Simulation summary

Formula; System; Functional; Remark; Result
interstitial O near the interface of amorphous HfO2 on amorphous InGaZn4O7; 0.1 Å into the amorphous InGaZn4O7 from interface 2, bonded to 2 O at charge +2, bonded to 1 Ga + 1 Hf + 1 Zn at charge -2; HSE06 hybrid DFT; one site in one model; "net spin magnetic moment in charge state +1 1 μ_B; O–O bond length, the shortest bond of the O atom, in charge state +1 1.307 Å; IAO charge of the O atom, charge state +1 -0.18 e; Hirshfeld spin on the main spin-bearing atom, O, q = +1 0.55 μ_B"
C_i near the nitrided SiO2/4H-SiC(11-20) interface; 7.3 Å into 4H-SiC from interface 2, bonded to 1 C + 2 Si at charge +2 and to 1 C + 3 Si at charge -2; HSE06 hybrid DFT; one site in one model; "net spin magnetic moment in charge state +2 0.00 μ_B; C–C bond length, the shortest bond of the C atom, in charge state +2 1.257 Å; IAO charge of the C atom, charge state +2 -0.30 e"
interstitial H close to the interface of Al2O3 on the As-terminated (001) surface of GaAs; 3.5 Å into the amorphous Al2O3 from interface 2, the lower As-terminated (001) face of GaAs against Al2O3, bonded to 1 O at charge +1, bonded to 1 Al at charge -1; HSE06 hybrid DFT; one site in one model; "net spin magnetic moment in charge state -1 0.00 μ_B; d(H–Al), shortest bond of the H atom, q = -1 1.612 Å; IAO charge of the H atom, charge state -1 -0.26 e"
single Si vacancy in the near-interface region of Al2O3 on (001)-oriented Si; 0.4 Å into the Si from interface 2, the lower (001) face of Si against Al2O3, at a site bonded to 2 O + 2 Si; HSE06 hybrid DFT; one site in one model; "net spin magnetic moment in charge state 0 0.00 μ_B; shortest O–Si separation across the vacancy, charge state 0 1.75 Å"
near-interfacial V_O defect containing 2 added H atoms, a-ZrO2 on a-SiO2; 0.3 Å into the a-ZrO2 from interface 1; HSE06 hybrid DFT; one site in one model; "net spin magnetic moment in charge state +1 1 μ_B; Hirshfeld spin on the main spin-bearing atom, Zr, q = +1 0.29 μ_B"
Zn on Si's site near the interface of pseudomorphic Si0.75Ge0.25 on Si(001); d = 2.0 Å from interface 1 into Si0.75Ge0.25, NN: 4 Si; HSE06 hybrid DFT; one site in one model; "net spin magnetic moment in charge state -1 1 μ_B; d(Zn–Si), shortest bond of the Zn atom, q = -1 2.347 Å; IAO charge of the Zn atom, charge state -1 1.23 e; Hirshfeld spin on the main spin-bearing atom, Si, q = -1 0.17 μ_B"
Ge_Si defect near the interface between amorphous SiO2 and the amorphous InGaZnO4 beneath it; 2.4 Å from interface 2 in a-SiO2, coordinated by 4 O; HSE06 hybrid DFT; one site in one model; "net spin magnetic moment in charge state 0 0.00 μ_B; d(Ge–O), shortest bond of the Ge atom, q = 0 1.710 Å; IAO charge of the Ge atom, charge state 0 1.70 e"
S-decorated O vacancy near the interface of amorphous Al2O3 on amorphous InGa3Zn2O8; 0.7 Å into the a-Al2O3 from interface 1; HSE06 hybrid DFT; "one site in one model; the passivant doesn't stay bonded at the defect"; "net spin magnetic moment in charge state +6 0.00 μ_B; d(S–O), shortest bond of the S atom, q = +6 1.496 Å; IAO charge of the S atom, charge state +6 1.70 e"
V_Si with 3 H atoms added, near the interface of HfSiO4 on Si(001); 3.1 Å below the upper HfSiO4/Si(001) interface (interface 1), in the Si; HSE06 hybrid DFT; one site in one model; "net spin magnetic moment in charge state 0 1 μ_B; Hirshfeld spin on the main spin-bearing atom, Si, q = 0 0.49 μ_B"
near-interfacial V_O defect containing 2 added H atoms, a-ZrO2 on a-Al2O3; 0.1 Å into the a-Al2O3 from interface 1; HSE06 hybrid DFT; one site in one model; net spin magnetic moment in charge state 0 0.00 μ_B
one C atom on free-standing monolayer h-BN, four-atom hole around one N (that N and its three neighbours removed); in the landing configuration; HSE06-D3(BJ) on r²SCAN+rVV10 geometries; bonds of the sheet break open; "total spin magnetic moment 0.00 μ_B; largest absolute site moment pointing against the main moment, in its PAW sphere 0.47 μ_B; largest site-projected magnetic moment, absolute value within its PAW sphere 0.54 μ_B; theoretical gap between the highest occupied and lowest unoccupied states at Γ for a sheet supercell of 68 atoms 0.91 eV"
Ge vacancy with added 2 H near the interface of pseudomorphic Si0.5Ge0.5 on Si(001); at a depth of 3.5 Å in the Si0.5Ge0.5 from interface 1; HSE06 hybrid DFT; one site in one model; net spin magnetic moment in charge state 0 0.00 μ_B
Si-site C complexed with H in the vicinity of the Si(001)–Si4O5N2 interface; 3.5 Å from interface 1 on the Si side; HSE06 hybrid DFT; one site in one model; net spin magnetic moment in charge state -1 0.00 μ_B
Hf on Mo's site near the interface of amorphous HfO2 on monolayer MoS2; 3.0 Å into the monolayer MoS2 from interface 2, at a site bonded to 6 S; HSE06+D3(BJ); "one site in one model; a broken-symmetry spin state"; "net spin magnetic moment in charge state 0 0.00 μ_B; d(Hf–S), shortest bond of the Hf atom, q = 0 2.476 Å; IAO charge of the Hf atom, charge state 0 0.42 e; Hirshfeld spin on the main spin-bearing atom, Mo, q = 0 -0.24 μ_B"
V_O–F complex near the a-SiO2/1L-MoS2 interface; 1.8 Å into the a-SiO2 from interface 1; HSE06+D3(BJ); one site in one model; "net spin magnetic moment in charge state -1 0.00 μ_B; d(F–Si), shortest bond of the F atom, q = -1 1.572 Å; IAO charge of the F atom, charge state -1 -0.54 e; Hirshfeld spin on the main spin-bearing atom, Si, q = -1 -0.14 μ_B"
interstitial B near the interface of SiO2 on Si(001) (model 2); 0.6 Å into the Si from interface 1, bonded to 2 O + 1 Si at charge +1, bonded to 2 O + 1 Si at charge -1; HSE06 hybrid DFT; one site in one model; "net spin magnetic moment in charge state +1 0.00 μ_B; d(B–O), shortest bond of the B atom, q = +1 1.357 Å; IAO charge of the B atom, charge state +1 0.36 e"
O vacancy with added S near the interface of amorphous Al2O3 on β-Ga2O3(-201); 1.1 Å into the a-Al2O3 from interface 1; HSE06 hybrid DFT; one site in one model; "net spin magnetic moment in charge state 0 0.00 μ_B; d(S–Al), shortest bond of the S atom, q = 0 2.160 Å; IAO charge of the S atom, charge state 0 -0.38 e"
nitrogen on the oxygen site with added hydrogen near the interface of a-Al2O3 on a-InGaZn4O7; 2.2 Å into the a-InGaZn4O7 from interface 1; HSE06 hybrid DFT; "one site in one model; the passivant doesn't stay bonded at the defect; its depth differs with its charge"; "net spin magnetic moment in charge state +5 1 μ_B; Hirshfeld spin on the main spin-bearing atom, N, q = +5 0.57 μ_B"
single Co impurity atom in glassy SiOₓ with x = 1.5; charge state +1, averaged over cells; r2SCAN meta-GGA; the glass is a bond-switching model; "total magnetic moment at the transition state of migration 1 μ_B; nearest-neighbor distance of Co at the transition state of migration 1.96 Å; host strain energy at the saddle point of the hop 1.78 eV"
V_N–F complex near the pseudomorphic Al0.25Ga0.75N/GaN(0001) interface; 1.0 Å into the Al0.25Ga0.75N from interface 1, the Ga face, (0001), of GaN against Al0.25Ga0.75N; HSE06 hybrid DFT; one site in one model; "net spin magnetic moment in charge state +2 0.00 μ_B; d(F–Ga), shortest bond of the F atom, q = +2 2.194 Å; IAO charge of the F atom, charge state +2 -0.44 e"
V_As near the Al0.25Ga0.75As/GaAs(001) interface, with the Al0.25Ga0.75As pseudomorphic; d = 6.4 Å from interface 1 into GaAs, NN: 4 Ga; HSE06 hybrid DFT; one site in one model; "net spin magnetic moment in charge state +2 1 μ_B; closest Ga–Ga distance across the vacancy at charge +2 4.23 Å; Hirshfeld spin on the main spin-bearing atom, Ga, q = +2 0.21 μ_B"
V_N near the a-Al2O3/a-Si3N4 interface; 5.2 Å from interface 2 in a-Si3N4, coordinated by 3 Si; HSE06 hybrid DFT; one site in one model; "net spin magnetic moment in charge state -2 1 μ_B; closest Si–Si distance across the vacancy at charge -2 2.28 Å; Hirshfeld spin on the main spin-bearing atom, Si, q = -2 0.45 μ_B"
one F atom on free-standing monolayer h-BN with an O-substituted single B vacancy (its 3 rim atoms replaced by O); in the landing configuration; rev-vdW-DF2 on r²SCAN+rVV10 geometries; -; total spin magnetic moment 1 μ_B
an O vacancy with added H near the interface of monoclinic HfO2(001) on amorphous SiO2; 0.7 Å into the monoclinic HfO2 from interface 1; HSE06 hybrid DFT; "one site in one model; its rebonding leaves an atom further out short of a bond"; "net spin magnetic moment in charge state -1 0.00 μ_B; d(H–Hf), shortest bond of the H atom, q = -1 1.886 Å; IAO charge of the H atom, charge state -1 -0.30 e"
N vacancy with 2 H atoms added near the interface between SiO2 and the polar faces of GaN; in the GaN, 1.3 Å away from interface 1 with SiO2, gallium face (0001); HSE06 hybrid DFT; one site in one model; "net spin magnetic moment in charge state 0 1 μ_B; Hirshfeld spin on the main spin-bearing atom, Ga, q = 0 0.33 μ_B"
Si-site B complexed with H in the vicinity of the Si(001)–HfO2 interface; interface 1 (upper Si(001) against HfO2) + 0.0 Å into a-HfO2; HSE06 hybrid DFT; "one site in one model; the passivant doesn't stay bonded at the defect"; "net spin magnetic moment in charge state -1 1 μ_B; Hirshfeld spin on the main spin-bearing atom, Si, q = -1 0.46 μ_B"
free-standing monolayer 1H-MoS2 with a vacancy of one Mo and three of its S neighbours (cut from the upper face); N = 77 atoms in the sheet's supercell; r²SCAN+rVV10; the defect has reconstructed, with an atom moved to another site; "total spin magnetic moment 0.00 μ_B; radius of the widest straight channel through the sheet (to the nuclei) 1.73 Å; largest displacement of an atom as the defect relaxes 2.44 Å"
a Ge vacancy near the interface of GeO2 on Ge(001); 5.1 Å into the Ge from interface 1, at a site bonded to 4 Ge; HSE06 hybrid DFT; one site in one model; "net spin magnetic moment in charge state -4 0.00 μ_B; closest Ge–Ge distance across the vacancy at charge -4 2.96 Å"
one Ne atom on free-standing monolayer 1H-MoS2 with two S vacancies, one in each face and as close as they can be; at the transition state for passing through; rev-vdW-DF2 on r²SCAN+rVV10 geometries; bonds of the sheet break open; "total spin magnetic moment 2 μ_B; largest absolute site moment pointing against the main moment, in its PAW sphere 0.83 μ_B; largest site-projected magnetic moment, absolute value within its PAW sphere 1.32 μ_B"
O-vacancy–2H complex near the interface of an amorphous HfO2 overlayer on monolayer WS2; 1.1 Å into the a-HfO2 from interface 1; HSE06+D3(BJ); "one site in one model; the passivant doesn't stay bonded at the defect"; "net spin magnetic moment in charge state +3 1 μ_B; Hirshfeld spin on the main spin-bearing atom, Hf, q = +3 0.39 μ_B"
oxygen at an interstitial site near the junction of orthorhombic-phase Hf0.5Zr0.5O2(100) and amorphous SiO2; 3.0 Å into the orthorhombic Hf0.5Zr0.5O2 from interface 2, bonded to 1 Hf + 2 Zr at charge +1, bonded to 1 Hf + 2 Zr at charge -2; HSE06 hybrid DFT; "one site in one model; the defect moves or rebonds away from this site; its depth differs with its charge"; "net spin magnetic moment in charge state +1 1 μ_B; d(O–Zr), shortest bond of the O atom, q = +1 2.022 Å; IAO charge of the O atom, charge state +1 -0.81 e; Hirshfeld spin on the main spin-bearing atom, O, q = +1 0.58 μ_B"
a Ga vacancy near the interface of Al2SiO5 on GaN(0001); 1.5 Å into the GaN from interface 2, the N face, (000-1), of GaN against Al2SiO5, at a site bonded to 4 N; HSE06 hybrid DFT; "one site in one model; the defect moves or rebonds away from this site"; "net spin magnetic moment in charge state +2 1 μ_B; closest N–N distance across the vacancy at charge +2 1.42 Å; Hirshfeld spin on the main spin-bearing atom, N, q = +2 0.57 μ_B"